K4Zn5Mo6O25 [R3, #146]
functional: DFT-r2SCAN
formation energy: -2.0 eV per atom

ZnGeP2 [R3m]
functional: r2SCAN+rVV10
formation energy: -0.2 eV per atom
observed: ZnGeP2 (I-42d): formation enthalpy = -96.7 kJ/mol

Cs11Sb3O12(O2) [P1, #1], no spin
functional: DFT-r2SCAN
formation energy: -1.6 eV per atom

BaSnTeO6 [P312, #149]
functional: DFT-r2SCAN
formation energy: -2.0 eV per atom

Sr5Ru8O24(O2)2 [P-1, #2]
functional: DFT-r2SCAN
formation energy: -1.6 eV per atom

YZr2O5Cl [P21/c]
functional: DFT-PBEsol
formation energy: -3.4 eV per atom

Sr16Bi7PdSc7HfO48 [P-1, #2]
functional: r2SCANh
formation energy: -2.7 eV per atom

Mg3Ga2W4O18 [P321], no spin
functional: DFT-r2SCAN
formation energy: -2.4 eV per atom